Computed values

HfNbS4 (P-3m1)
functional: hybrid DFT (HSE06)
calculated band gap: 0.00 eV

NiAuSb4 (P4/mmm)
functional: hybrid DFT (HSE06)
calculated band gap: 0.00 eV

Cs$_3$Hg$_3$P$_2$ (R-3m, #166)
functional: hybrid DFT (HSE06)
calculated band gap: 0.00 eV

Nb$_3$B$_4$ (Immm, #71)
functional: rMS-RPBEl
calculated band gap: 0.00 eV
expt.: band gap 0 eV (metallic, no gap)

Na$_4$Cu$_2$I$_5$Cl (C2/m, #12)
functional: hybrid DFT (HSE06)
calculated band gap: 3.03 eV

KTiTe$_2$ (R3m, #160), lattice parameters set to KZrTe$_2$ values
functional: PBEsol+DMFT
calculated band gap: 0.00 eV

8H-SiC (P63mc), +1.8% shear strain between [11-20] and [1-100]
functional: DFT-LDA
calculated band gap: 1.58 eV
expt.: unstrained SiC (8H, P63mc): band gap 2.86 eV (indirect, exciton gap)

In$_3$GaAl$_2$N$_6$ (P1, #1)
functional: hybrid DFT (HSE06)
calculated band gap: 1.95 eV

Sr$_2$B$_2$O$_5$ (distrontium diborate) (Immm, #71)
functional: r²SCANh
calculated band gap: 4.51 eV

Ni$_2$CoGaO$_6$ (R3, #146), (0001)-plane biaxial strain: +3%, cell clamped out of plane
functional: hybrid DFT (HSE06)
calculated band gap: 1.79 eV

Ba$_4$AsTe$_2$I (I4/mmm, #139)
functional: evGW@r²SCAN
calculated band gap: 1.89 eV

KNbO$_3$ (potassium metaniobate) (Amm2, #38), at a pressure of 5 GPa
functional: DFT (r2SCAN)
calculated band gap: 2.31 eV

Mg$_3$LaHf$_2$ (P4/mmm, #123)
functional: DFT (r2SCAN)
calculated band gap: 0.00 eV

Mg2AgF5 (Cmcm)
functional: PBE0-1/3
calculated band gap: 6.05 eV

Sc5In2N7 (C2/m), C2/m order with 38% unlike pairs
functional: DFT (r2SCAN)
calculated band gap: 1.26 eV

VSe (Cmcm), -1.5% uniaxial strain along [010]
functional: hybrid DFT (HSE06)
calculated band gap: 2.32 eV

In2AsBi (I-42d)
functional: DFT (r2SCAN)
calculated band gap: 0.00 eV

C6H6N4O2 (P-1), -3% biaxial strain in the (001) plane
functional: DFT (r2SCAN)
calculated band gap: 2.64 eV

CrRu$_5$ (P-62m, #189)
functional: DFT-LDA
calculated band gap: 0.00 eV

Pd$_6$Cu$_2$B (Fm-3m, #225), (001) biaxial strain, ε = +1%
functional: OFR2
calculated band gap: 0.00 eV

HgN$_4$H$_8$Cl$_2$ (C2/m, #12)
functional: DD-r²SCANH
calculated band gap: 5.86 eV

MoRu$_5$ (Cmmm, #65), at a pressure of 1.5 GPa
functional: DFT (PBEsol)
calculated band gap: 0.00 eV

Ru$_7$Ni (Pmmm, #47)
functional: DFT (r2SCAN)
calculated band gap: 0.00 eV

Mg$_3$Pt$_3$Zn$_2$ (Immm, #71), (001) biaxial strain, ε = +0.5%
functional: TASK
calculated band gap: 0.00 eV